First-principles data

| Compound | Space group | Theory | Result |
|---|---|---|---|
| Ba2S3 | I41md | r²SCAN+rVV10 | nearest neighbours (S–S) 2.11 Å; nearest neighbours (Ba–S) 3.07 Å |
| BaMgCoF$_{6}$ | C2/c | r²SCAN+U | volume 15.3 Å³ per atom |